compound; space group; case; functional; remark; surface energy [J/m²]; measured
rock-salt LuBi; Fm-3m; (001) surface, 6.2 Å film; DFT (LDA); doubtful: it includes the strain energy of another functional's geometry; 0.67; -
vacancy-ordered double perovskite Cs2SnI6(1 1 1) slab; -; 13.9 Å slab; DFT (LDA); doubtful: it includes the strain energy of another functional's geometry; 0.09; -
fcc Ir(1 1 0) slab; Fm-3m, #225; 12.2 Å slab; DFT-r2SCAN; -; 3.09; -
Re1 W2(0 0 1) slab; Fmmm, #69; 13.2 Å slab; DFT (LDA); -; 3.74; -
Al1 As3 Ga1 In1(11-20) slab; P3m1, #156; 4.1 Å slab; PBE+D3(BJ); doubtful: it includes the strain energy of another functional's geometry; 0.65; -
Na2LiGaAs2; Cmce; (110) surface, 13.9 Å film; MACE-MPA-0+D3(BJ) (machine-learned potential); -; 0.79; -
Al1 Co1 Nb1 Ru1(1 1 0) slab; P4mm, #99; 4.3 Å slab; PET-OMat-S (machine-learned potential); -; 1.91; -
Al2 As3 Ga1(1 0 0) slab; I-4m2, #119; 10.0 Å slab; DFT (LDA); doubtful: it includes the strain energy of another functional's geometry; 0.90; -
MgZnO2; R-3m; (11-20) surface, 9.1 Å film; DFT (LDA); doubtful: it includes the strain energy of another functional's geometry; 2.30; -
LaTi2TaO8; I-4m2; (100) surface, 10.6 Å film; DFT-PBE; -; 0.21; -
fcc La(3 1 1) slab; -; 10.8 Å slab; RPBE; doubtful: it includes the strain energy of another functional's geometry; 0.70; -
Al1 N6 Sc5(1 0 0) slab; C2/m, #12; 20.1 Å slab; PET-MAD-S 1.6+D3(BJ) (machine-learned potential); -; 1.68; -
Cs1 Rb1(0 1 0) slab; P21/m, #11; 21.0 Å slab; PET-MAD-S 1.6 (machine-learned potential); -; 0.06; -
orthorhombic CaH2(1 0 0) slab; -; 11.8 Å slab; DFT-PBE; -; 0.54; -
breithauptite (NiSb); P63/mmc, #194; (10-10) surface plane, 6.8 Å slab; DFT-PBEsol; -; 1.09; -
D022 NbPd3(1 0 0) slab; -; 7.8 Å slab; DFT-PBEsol; -; 2.43; -
Ge1 O4 Si1(1 0 0) slab; P-421m, #113; 8.5 Å slab; SevenNet-0+D3(BJ) (machine-learned potential); -; 1.31; -
Li3 Mg2(1 1 0) slab; C2/m, #12; 9.1 Å slab; PBEsol+D3(BJ); doubtful: it includes the strain energy of another functional's geometry; 0.89; -
hcp Ru; P63/mmc; (10-10) surface, 18.8 Å film; EAM (force field); -; 2.93; -
Ag2 Ge1 S3(0 1 0) slab; Cmc21, #36; 3.5 Å slab; DFT-PBE; doubtful: it includes the strain energy of another functional's geometry; 0.18; -
Nb1 Si4 Ti1(1 1 0) slab; F222, #22; 6.3 Å slab; PET-OMAD-S (machine-learned potential); -; 2.53; -
Li2 Si3 Zn1(11-20) slab; P3m1, #156; 8.1 Å slab; SevenNet-l3i5 (machine-learned potential); -; 0.43; -
fcc Al(3 1 1) slab; -; 8.5 Å slab; DFT (LDA); doubtful: it includes the strain energy of another functional's geometry; 1.25; Al (Fm-3m): mean surface energy 1.14 J/m² (at 23-32% of melting temperature, possibly oxidized surface, void annealing)
Cd1 Co1 Ir1 Si1(1 1 0) slab; P4mm, #99; 8.0 Å slab; PET-OMat-S (machine-learned potential); -; 1.45; -